Cu Σ13(510) grain boundary / r2SCAN / grain boundary energy 0.954 J/m^2 / excess volume ΔV/A 0.253 Å / grain boundary specific resistivity 0.1091 fΩ m²